First-principles data

With MS2, we obtain for monoclinic ordered Al₀.₂₅Ga₀.₇₅Te₀.₂₅Se₀.₅S₀.₂₅ [Pm] (remark: doubtful: it includes the strain energy of another functional's geometry) an energy of mixing from Ga4TeSe2S and Al4TeSe2S in the Pm structure of 7.500 meV/atom.